Calculated properties

compound; symmetry; case; functional; remark; result
BaAl2O4; P6322; As substituting for O (5-fold site), 1 in 24; r²SCAN; -; "total magnetic moment per cell 1 μ_B; maximum local spin moment 0.389 μ_B"
CaMg5Cu2(0 1 0); Immm; film thickness 12.3 Å; PBEsol; -; E_surf 0.8 J/m2
Tl5Cl3Br2; C2/m; O substituting for Cl (6-fold site), 16.7% O; r²SCAN; -; "total magnetic moment per cell 1 μ_B; maximum local spin moment 0.488 μ_B"
Ti2VPt; Ama2; -; r²SCAN; -; "theoretical density 9.431 g/cm^3; nearest-neighbor distance averaged over all atoms 2.528 angstrom; cell length a 4.964 angstrom; lattice parameter b 6.963 angstrom; unit cell dimension c 6.963 angstrom; avg. distance from Ti to its 14 NNs 2.870 angstrom"
ordered CaAl0.75Ga0.25AsO; Cm; -; HSE06; -; volume per atom 19 A^3/atom
InAl5As6; C2; -; PET-OMAD-S (machine-learned potential); -; B0 65 GPa
Mg2RhAl4Ge2; C2/m; -; BLYP; -; density of states N(E) averaged over approximately EF ± 0.4 eV 0.256 states/eV per atom
filled skutterudite LaRu4As12; -; lead dopant on an arsenic site, sublattice concentration 1/24; PET-OMAD-S (machine-learned potential); -; substitution energy E_sub 1.6 eV
ScAuGa; P63/mmc; (11-20) surface, 8.8 Å film; HSE06; -; density of states N(E) averaged over approximately EF ± 0.2 eV 0.405 states/eV per atom
Pt2NiCu3(0 0 1); I4_1/amd; film thickness 5.5 Å; r²SCAN; doubtful: the cells may be in different spin or electronic states, so their differences needn't come from the stated change; density of states N(E) averaged over approximately EF ± 0.2 eV 0.713 states/eV per atom
ordered InP0.75Sb0.25; P1; -; HSE06; -; "computed maximum gap around the Fermi energy 0.482 eV; computed highest occupied to lowest unoccupied eigenvalue gap 0.482 eV"
Y2FeCo3Si4; P-4m2; neutral Si vacancy (next to 2 Co, 2 Fe and 1 Si), 40-atom cell; r²SCAN; doubtful; "density of states N(E) averaged over approximately EF ± 0.4 eV 0.557 states/eV per atom; spin polarisation near the Fermi level 2.52 %; total magnetic moment per cell 5.154 μ_B; maximum local spin moment 2.736 μ_B"
VMo3Ga2C2; P3m1; neutral vacancy on the molybdenum sublattice (site 2 of 3), 32-atom host supercell; SCAN; doubtful: the average over energy may be far from the value at the Fermi level itself, and can even change the other way; density of states N(E) averaged over approximately EF ± 0.4 eV 0.538 states/eV per atom
Ti6VSb2; P-62m; tin dopant on an antimony site, sublattice concentration 1/6; r2SCAN+rVV10; -; substitution energy E_sub 0.6 eV
pyrite-type GeN2; Pa-3; (001) surface, 9.4 Å film; HSE06; -; "nearest-neighbor distance averaged over all atoms 1.613 angstrom; film thickness measured between the outermost atomic centers 7.909 angstrom; shortest interatomic distance 1.433 angstrom"
PbAl2ZrO6; P-3m1; (11-20) surface, 5.2 Å film; HISS+SOC; -; electron affinity (EA) 2.2 eV